DFT results

compound & system & theory & remark & average phonon-defect scattering rate at 2 THz due to force-constant changes only [ns⁻¹] & average phonon-defect scattering rate at 3 THz due to force-constant changes only [ns⁻¹] & average phonon-defect scattering rate at 4 THz due to force-constant changes only [ns⁻¹] & average phonon-defect scattering rate at 6 THz due to force-constant changes only [ns⁻¹] & average phonon-defect scattering rate at 8 THz due to force-constant changes only [ns⁻¹] & average phonon-defect scattering rate at 12 THz due to force-constant changes only [ns⁻¹] \\
\hline
4H-silicon carbide & Ir substituting for C (Ir$_{\mathrm{C}}$), 4H polytype, quasi-cubic (k) C site, charge +1, no free-carrier scattering, 1e20 defects/cm³ & r²SCAN + T-matrix and Boltzmann transport & this method missed its lab check on dopants that give free carriers; the defect's scattering is probably a little low & 0.12 & 0.68 & 4.9 & 85 & 110 & 100 \\